At the DD-r2SCANH with spin-orbit coupling level, BaSn(BO3)2 (space group R-3) shows a calculated band gap of 7.7 eV.
According to r2SCAN+rVV10, Cs3Lu3Hf2S10 (space group Cm) has a calculated band gap of 2.3 eV.
According to hybrid DFT (HSE06), Ca3YBC5 (space group Pm) has a calculated band gap of 1.3 eV.
At the DFT (r2SCAN) level, orthorhombic potassium lithium fluoride (KLiF2) (space group Pnma, No. 62) shows a calculated band gap of 7.0 eV.
According to hybrid DFT (HSE06), monoclinic TlHCO2 (space group C2/c, No. 15) has a calculated band gap of 4.0 eV.
At the r2SCAN+rVV10 level, hexagonal cesium tantalum telluride (CsTa3Te3) (space group P63/m, No. 176) shows a calculated band gap of 0.0 eV.
At the hybrid DFT (HSE06) level, rhombohedral nickel gallium selenide (NiGa2Se2) (space group R3m, No. 160) shows a calculated band gap of 0.0 eV.
According to r2SCAN+rVV10, Ti3TlN (space group Pm-3m) has a calculated band gap of 0.0 eV.
At the r2SCAN+rVV10 level, orthorhombic lithium calcium arsenide (LiCaAs) (space group Pnma, No. 62) shows a calculated band gap of 1.5 eV.
At the DFT (r2SCAN) level, tetragonal Nb-Ga-Al compound NbGaAl2 (space group I4/mmm, No. 139) shows a calculated band gap of 0.0 eV.
At the r2SCAN+rVV10 level, cubic zinc indium selenide (ZnIn2Se4) (space group Fd-3m, No. 227) shows a calculated band gap of 0.8 eV. Measurements on ZnIn2Se4 (phase not stated) find a band gap of 1.82 eV (one of three discrepant reported values).
According to DFT (r2SCAN), trigonal magnesium mercury tantalum oxide (Mg7HgTa4O18) (space group P3, No. 143) has a calculated band gap of 3.6 eV.